revPBE run on O6 Pb2 Sn1 Zr1 in Pmm2 finished: mean electron effective mass = 0.47 m_e
PBEsol run on cubic cesium lead iodide finished: mean electron effective mass = 0.16 m_e
rVV10 run on Mo2 S2 Se1 Te1 in P3m1 (remark: doubtful) finished: mean electron effective mass = 0.76 m_e
LAK run on Hf1 La1 Li1 O6 Ti1 in F-43m finished: mean electron effective mass = 0.71 m_e